1. GaAgO$_{2}$ (space group Pna2$_{1}$), (010) face, 10.6-Å-thick slab: DFT (PBEsol) surface energy 1.05 J/m²